{"compound": "amorphous Si₂₁.₄Al₁₄.₃O₆₄.₃", "method": "r2SCAN+rVV10", "remark": "a learned potential made the glass", "mean Born charge of Al [e]": 2.66, "mean Born charge of O [e]": -1.64, "mean Born charge of Si [e]": 3.14}